compound & case & functional & remark & result \\
\hline
gas-phase reaction Co(CO)3(NO) → Co(CO)3 + NO & - & r²SCAN-D4//PBE0-D3(BJ) & not checked against measurements; the program warned about an electronic state & ΔHr(T = 298 K) 264.6 kJ mol⁻¹ \\
gas-phase reaction SnH3(NHtBu) → SnH3(NH2) + Me2C=CH2 & - & PBE0-D3(BJ) & not checked against measurements & 298 K reaction enthalpy 67.7 kJ mol⁻¹; entropy of reaction at 298 K and 1 bar 178 J/(mol K) \\
reaction Rh(CH2CHCH2)3(g) + SiH2Cl2(g) → Rh(CH2CHCH2)2(SiHCl2)(g) + CH3CHCH2(g) & - & ωB97M-V//ωB97X-D3(BJ) & not checked against measurements & ΔHr(T = 298 K) -82.5 kJ mol⁻¹; Gibbs free energy of reaction at 100 °C and 1 bar -89.2 kJ mol⁻¹; Gibbs free energy of reaction at 200 °C and 1 bar -90.4 kJ mol⁻¹; Gibbs free energy of reaction at 300 °C and 1 bar -91.4 kJ mol⁻¹; Gibbs free energy of reaction at 400 °C and 1 bar -92.3 kJ mol⁻¹ \\
gas-phase conversion of HfI4 to Hf(CH3O)I3 via protonolysis by CH3OH with release of HI & - & PW6B95-D3(BJ)//ωB97X-D3(BJ) & the same calculation in ωB97M-V missed its lab check on transition metals' reaction enthalpies & ΔHr(T = 298 K) -19.4 kJ mol⁻¹ \\
gas-phase abstraction reaction of H atoms with YCl3 to give YCl2 and HCl & - & ωB97M-V//ωB97X-D3(BJ) & this method missed its lab check on transition metals' reaction enthalpies & ΔHr(T = 298 K) 85.5 kJ mol⁻¹; Gibbs free energy of reaction at 100 °C and 1 bar 69.6 kJ mol⁻¹; Gibbs free energy of reaction at 200 °C and 1 bar 65.2 kJ mol⁻¹; Gibbs free energy of reaction at 300 °C and 1 bar 60.9 kJ mol⁻¹; Gibbs free energy of reaction at 400 °C and 1 bar 56.8 kJ mol⁻¹ \\
gas-phase ligand-exchange reaction SiH3N(CH3)2 + SiH2I2 → SiH3I + SiH2IN(CH3)2 & - & CCSD(T)//ωB97X-D3(BJ) & not checked against measurements & ΔHr(T = 298 K) -24.5 kJ mol⁻¹ \\
gas-phase oxidative addition of SiH4 to Pt(CH3)2(CO) to form PtH(SiH3)(CH3)2(CO) & - & r²SCAN-D4//ωB97X-D3(BJ) & the same calculation in ωB97M-V missed its lab check on transition metals' reaction enthalpies; the bond is only partly broken in the product & ΔHr(T = 298 K) -83.4 kJ mol⁻¹ \\
the gas-phase reaction Ge(iBu)Cl3 → GeHCl3 + Me2C=CH2 & - & r²SCAN-D4//PBE0-D3(BJ) & not checked against measurements & 298 K reaction enthalpy 122.9 kJ mol⁻¹ \\
gas-phase ligand exchange TiCpCl3 + BH3 → TiHCpCl2 + BH2Cl & - & PW6B95-D3(BJ)//ωB97X-D3(BJ) & not checked against measurements & ΔHr(T = 298 K) 52.0 kJ mol⁻¹ \\
gas-phase reaction Zr(NEtMe)(OMe)3 → ZrH(OMe)3 + MeN=CHMe & - & CCSD(T)//PBE0-D3(BJ) & not checked against measurements & 298 K reaction enthalpy 172.1 kJ mol⁻¹ \\
gas-phase reaction Cu(OEt) → Cu(OH) + C2H4 & - & r²SCAN-D4//PBE0-D3(BJ) & not checked against measurements & 298 K reaction enthalpy 62.1 kJ mol⁻¹ \\
gas-phase reaction AlH2(dmap) → AlH(CH3N(CH2)CH2CH(CH3)O) + H2 & dmap: 1-dimethylamino-2-propoxide & rev-vdW-DF2//PBE0-D3(BJ) & the same calculation in ωB97M-V missed its lab check & ΔHr(T = 298 K) 104.7 kJ mol⁻¹ \\